DFT results

HSE run on wurtzite gallium nitride, silver interstitial defect, charge +2, spin 1/2, about Cs symmetry, nucleus: Ga with 4 N at 1.85 to 2.11 Å, 1 Ag at 2.35 Å and 3 Ga at 2.58 to 2.67 Å, part of the defect, 3.54 Å from the atom with the most spin finished: ⁶⁹Ga nuclear quadrupole coupling eQV_zz/h = -41.4 MHz, quadrupolar asymmetry parameter η_Q = 0.86, N↑ − N↓ in the atom's Voronoi cell = 0.000 electrons, s-projected spin magnetization within the atom's PAW sphere = 0.001 electrons, p contribution to the site's PAW-sphere spin magnetisation = -0.002 electrons, N_d↑ − N_d↓ in the atom's PAW sphere = 0.001 electrons
HSE run on β-gallium oxide, substitutional titanium on the gallium site adjacent to substitutional aluminum on the gallium site, charge 0, spin 1/2, on the Ga site with 6 O at a mean 2.00 Å and the Ga site with 6 O at a mean 2.00 Å, about C1 symmetry, nucleus: Ga with 4 O at 1.83 to 1.86 Å, 3.46 Å from the atom with the most spin finished: ⁶⁹Ga nuclear quadrupole coupling eQV_zz/h = 15.0 MHz, quadrupolar asymmetry parameter η_Q = 0.81, N↑ − N↓ in the atom's Voronoi cell = 0.000 electrons